formula & space group & case & theory & computed band gap [eV] \\
\hline
orthorhombic Mo$_4$WNb$_2$ & Fmm2 & under an applied pressure of 6 GPa & DFT (r2SCAN) & 0.00 \\
tetragonal Al$_4$Pd$_5$Mg & P4/mmm & (100) biaxial strain, ε = -2% & DFT-PBEsol & 0.00 \\
rhombohedral MoV$_2$TaO$_6$ & R3 & (0001) biaxial strain, ε = +1.6% & DFT (LDA) & 0.00 \\
orthorhombic PtZn$_2$O$_4$ & Cmmm & - & hybrid DFT (HSE06) & 2.91 \\